First-principles data

- fluorinated wz-ZnO(10-10), 11.9 F nm⁻², reaction Zn* + 2 F* + 2 HCl(g) → Zn vacancy + ZnCl2(g) + 2 HF(g) at a top Zn atom (originally bonded to 4 F and 1 O), A = 1.34 nm² per surface cell: r2SCAN+rVV10 (remark: this method missed its lab check on which materials etch; the surface is metastable, as it has a lower form) energy change of the overall reaction per etched atom 1.45 eV